{"formula": "Al2SiS", "sg": "I-42d", "xc": "r2SCAN meta-GGA", "reflectance at a wavelength of 58.4 nm from time-dependent density functional theory [%]": 3.8, "reflectance at a wavelength of 30.4 nm from time-dependent density functional theory [%]": 0.15, "attenuation length at a wavelength of 58.4 nm from time-dependent DFT [nm]": 52.7, "attenuation length at a wavelength of 30.4 nm from time-dependent DFT [nm]": 339.9}
{"formula": "TiMoN2", "sg": "P6_3/mmc, #194", "xc": "r2SCAN meta-GGA", "reflectance at a wavelength of 58.4 nm from time-dependent density functional theory [%]": 21.8, "reflectance at a wavelength of 30.4 nm from time-dependent density functional theory [%]": 1.6, "attenuation length at a wavelength of 58.4 nm from time-dependent DFT [nm]": 5.1, "attenuation length at a wavelength of 30.4 nm from time-dependent DFT [nm]": 9.5}
{"formula": "Mg(SCN)2", "sg": "C2/m, #12", "xc": "r2SCAN meta-GGA", "reflectance at a wavelength of 58.4 nm from time-dependent density functional theory [%]": 5.37, "reflectance at a wavelength of 30.4 nm from time-dependent density functional theory [%]": 0.25, "attenuation length at a wavelength of 58.4 nm from time-dependent DFT [nm]": 16.7, "attenuation length at a wavelength of 30.4 nm from time-dependent DFT [nm]": 49.7}
{"formula": "Pr2Rh2Cu", "sg": "Cmce, #64", "xc": "r2SCAN meta-GGA", "reflectance at a wavelength of 58.4 nm from time-dependent density functional theory [%]": 7.8, "reflectance at a wavelength of 30.4 nm from time-dependent density functional theory [%]": 1.54, "attenuation length at a wavelength of 58.4 nm from time-dependent DFT [nm]": 7.8, "attenuation length at a wavelength of 30.4 nm from time-dependent DFT [nm]": 17.1}
{"formula": "Fe4AlGe", "sg": "P3m1, #156", "xc": "r2SCAN meta-GGA", "reflectance at a wavelength of 58.4 nm from time-dependent density functional theory [%]": 14.6, "reflectance at a wavelength of 30.4 nm from time-dependent density functional theory [%]": 0.47, "attenuation length at a wavelength of 58.4 nm from time-dependent DFT [nm]": 11.5, "attenuation length at a wavelength of 30.4 nm from time-dependent DFT [nm]": 25.0}
{"formula": "AlSiP3", "sg": "Pnma, #62", "xc": "DFT-LDA", "reflectance at a wavelength of 58.4 nm from time-dependent density functional theory [%]": 10.7, "reflectance at a wavelength of 30.4 nm from time-dependent density functional theory [%]": 0.25, "attenuation length at a wavelength of 58.4 nm from time-dependent DFT [nm]": 40.6, "attenuation length at a wavelength of 30.4 nm from time-dependent DFT [nm]": 259.7}
{"formula": "Ca2LuRuO6", "sg": "P2_1/c, #14", "xc": "r2SCAN meta-GGA", "reflectance at a wavelength of 58.4 nm from time-dependent density functional theory [%]": 5.65, "reflectance at a wavelength of 30.4 nm from time-dependent density functional theory [%]": 3.8, "attenuation length at a wavelength of 58.4 nm from time-dependent DFT [nm]": 10.0, "attenuation length at a wavelength of 30.4 nm from time-dependent DFT [nm]": 9.2}
{"formula": "Ag3Mo3O9(AsO4)", "sg": "R-3m, #166", "xc": "r2SCAN meta-GGA", "reflectance at a wavelength of 58.4 nm from time-dependent density functional theory [%]": 3.8, "reflectance at a wavelength of 30.4 nm from time-dependent density functional theory [%]": 0.42, "attenuation length at a wavelength of 58.4 nm from time-dependent DFT [nm]": 12.0, "attenuation length at a wavelength of 30.4 nm from time-dependent DFT [nm]": 19.6}
{"formula": "pyrochlore Y2Ir2O7", "xc": "DFT-LDA", "reflectance at a wavelength of 58.4 nm from time-dependent density functional theory [%]": 8.3, "reflectance at a wavelength of 30.4 nm from time-dependent density functional theory [%]": 3.07, "attenuation length at a wavelength of 58.4 nm from time-dependent DFT [nm]": 7.6, "attenuation length at a wavelength of 30.4 nm from time-dependent DFT [nm]": 10.6}
{"formula": "UIr3B2", "sg": "P6/mmm, #191", "xc": "DFT-LDA", "reflectance at a wavelength of 58.4 nm from time-dependent density functional theory [%]": 22.6, "reflectance at a wavelength of 30.4 nm from time-dependent density functional theory [%]": 2.6, "attenuation length at a wavelength of 58.4 nm from time-dependent DFT [nm]": 5.2, "attenuation length at a wavelength of 30.4 nm from time-dependent DFT [nm]": 15.1}
{"formula": "Cu2InBS4", "sg": "I-42m, #121", "xc": "r2SCAN meta-GGA", "reflectance at a wavelength of 58.4 nm from time-dependent density functional theory [%]": 9.9, "reflectance at a wavelength of 30.4 nm from time-dependent density functional theory [%]": 0.29, "attenuation length at a wavelength of 58.4 nm from time-dependent DFT [nm]": 13.0, "attenuation length at a wavelength of 30.4 nm from time-dependent DFT [nm]": 40.7}
{"formula": "MnFe", "sg": "Pm-3m, #221", "xc": "r2SCAN meta-GGA", "reflectance at a wavelength of 58.4 nm from time-dependent density functional theory [%]": 10.5, "reflectance at a wavelength of 30.4 nm from time-dependent density functional theory [%]": 0.52, "attenuation length at a wavelength of 58.4 nm from time-dependent DFT [nm]": 8.4, "attenuation length at a wavelength of 30.4 nm from time-dependent DFT [nm]": 21.9}
{"formula": "ScAl2B6", "sg": "Pbam, #55", "xc": "r2SCAN meta-GGA", "reflectance at a wavelength of 58.4 nm from time-dependent density functional theory [%]": 29.5, "reflectance at a wavelength of 30.4 nm from time-dependent density functional theory [%]": 1.43, "attenuation length at a wavelength of 58.4 nm from time-dependent DFT [nm]": 12.8, "attenuation length at a wavelength of 30.4 nm from time-dependent DFT [nm]": 14.9}
{"formula": "FeCoB3", "sg": "Cmcm", "xc": "r2SCAN meta-GGA", "reflectance at a wavelength of 58.4 nm from time-dependent density functional theory [%]": 36.4, "reflectance at a wavelength of 30.4 nm from time-dependent density functional theory [%]": 1.2, "attenuation length at a wavelength of 58.4 nm from time-dependent DFT [nm]": 6.0, "attenuation length at a wavelength of 30.4 nm from time-dependent DFT [nm]": 21.7}
{"formula": "BaSr2IrO5", "sg": "Immm, #71", "xc": "DFT-LDA", "reflectance at a wavelength of 58.4 nm from time-dependent density functional theory [%]": 9.8, "reflectance at a wavelength of 30.4 nm from time-dependent density functional theory [%]": 1.87, "attenuation length at a wavelength of 58.4 nm from time-dependent DFT [nm]": 6.8, "attenuation length at a wavelength of 30.4 nm from time-dependent DFT [nm]": 17.7}